Simulation summary

compound; space group; case; theory; remark; result; lab value
TiWCr2C2; P4mm; +0.75% [110] uniaxial strain; LAK; -; DOS near E_F (about ±0.2 eV) 0.555 states/eV per atom; -
GaZr; P-6m2; -; PBEsol; -; "DOS near E_F (about ±0.2 eV) 1.148 states/eV per atom; ⟨v_F⟩ 3.422 10⁵ m/s"; -
MoZr2VN4; P4mm; -; PBE; -; "DOS near E_F (about ±0.2 eV) 0.645 states/eV per atom; spin polarization ratio near the Fermi energy 16.32 %; largest local magnetic moment (spin contribution) 1.272 Bohr magnetons"; -
Sr2TiBiO6; P4/mmm; -; PBEsol; doubtful; DOS near E_F (about ±0.2 eV) 0.064 states/eV per atom; -
L10 NiFe; P4/mmm; +1.8% shear strain between [110] and [001]; r2SCAN; -; "DOS near E_F (about ±0.2 eV) 0.591 states/eV per atom; ⟨v_F⟩ 5.288 10⁵ m/s; spin polarization ratio near the Fermi energy -56.73 %; largest local magnetic moment (spin contribution) 2.910 Bohr magnetons; strain-induced change in total energy 1.262 meV/atom; shear stress 2.096 GPa"; unstrained Fe0.5Ni0.5 (alloy, Fm-3m): ordered moment = 2.54 μB (single crystal, for Fe, 300 K, disordered, neutron scattering)
MnCoPdNi; Pmm2; biaxially strained by -1% in the (001) plane; PBE; -; "DOS near E_F (about ±0.2 eV) 0.738 states/eV per atom; ⟨v_F⟩ 2.988 10⁵ m/s; spin polarization ratio near the Fermi energy -55.29 %; largest local magnetic moment (spin contribution) 3.360 Bohr magnetons; strain-induced change in total energy 2.901 meV/atom; mean in-plane stress σ_∥ (positive = tensile) -3.079 GPa"; -
Ti6GaSb; P-6m2; under 2.5 GPa pressure; r²SCAN+rVV10; -; DOS near E_F (about ±0.2 eV) 0.921 states/eV per atom; -
hcp Ag; -; -; PBEsol; -; "DOS near E_F (about ±0.2 eV) 0.280 states/eV per atom; ⟨v_F⟩ 13.39 10⁵ m/s"; -
ZnGeAl; P4mm; -; PBE; -; "DOS near E_F (about ±0.2 eV) 0.384 states/eV per atom; ⟨v_F⟩ 9.991 10⁵ m/s"; -
BaPbPdO3; Imm2; at 2.5 GPa; PBEsol; doubtful; DOS near E_F (about ±0.2 eV) 0.123 states/eV per atom; -
Cd2AsCl; R-3m; -; PBE; -; "DOS near E_F (about ±0.2 eV) 0.208 states/eV per atom; ⟨v_F⟩ 5.641 10⁵ m/s"; -
Ti2CrN3; Immm; -; WC; -; "DOS near E_F (about ±0.2 eV) 0.368 states/eV per atom; spin polarization ratio near the Fermi energy -20.88 %; largest local magnetic moment (spin contribution) 1.944 Bohr magnetons"; -
SnSi2CGe2; Imm2; -; PBE; -; DOS near E_F (about ±0.2 eV) 0.018 states/eV per atom; -
MoReSe4; -; two-dimensional crystal, uniaxial Δa/a_0 = +2.25%, with a the shortest lattice vector; PBE; -; "DOS near E_F (about ±0.2 eV) 0.567 states/eV per atom; strain-induced change in total energy 3.653 meV/atom; σ_2D (uniaxial, tensile positive) 1.542 N/m"; -
AuAg3In3Ga; Amm2; -3% biaxial strain in the (010) plane; PW91; -; DOS near E_F (about ±0.2 eV) 0.351 states/eV per atom; -
CdHfBi2; R-3m; -; PBE; -; "DOS near E_F (about ±0.2 eV) 0.401 states/eV per atom; ⟨v_F⟩ 7.243 10⁵ m/s"; -
HfTi3VN5; R3m; -; PBE; -; DOS near E_F (about ±0.2 eV) 0.497 states/eV per atom; -
RuIr3Ni2Si3; P3m1; -1% [0001] uniaxial strain; r²SCAN+rVV10; -; DOS near E_F (about ±0.2 eV) 0.649 states/eV per atom; -
IrCu5; R-3m; -; PBE; -; DOS near E_F (about ±0.2 eV) 0.582 states/eV per atom; -
RhCuAl4; I422; -; LDA (VWN); -; DOS near E_F (about ±0.2 eV) 0.408 states/eV per atom; -
TiCoSi; P-62m; +2% uniaxial strain along [1-100], other dimensions held; PBEsol; -; "DOS near E_F (about ±0.2 eV) 0.774 states/eV per atom; strain-induced change in total energy 4.790 meV/atom; stress along the uniaxial loading direction (positive for tension) 6.220 GPa"; -
La2FeTiO6; P4/mmm; under 6 GPa pressure; PBE; -; "DOS near E_F (about ±0.2 eV) 0.270 states/eV per atom; spin polarization ratio near the Fermi energy -67.97 %; largest local magnetic moment (spin contribution) 2.927 Bohr magnetons"; -
B2 WMo; -; under 6 GPa pressure; PBE; -; "DOS near E_F (about ±0.2 eV) 0.494 states/eV per atom; ⟨v_F⟩ 6.580 10⁵ m/s"; -
W2MoSi6; C2/m; biaxially strained by -3% in the (001) plane; PBE; -; "DOS near E_F (about ±0.2 eV) 0.100 states/eV per atom; strain-induced change in total energy 41.95 meV/atom; mean in-plane stress σ_∥ (positive = tensile) -17.14 GPa"; -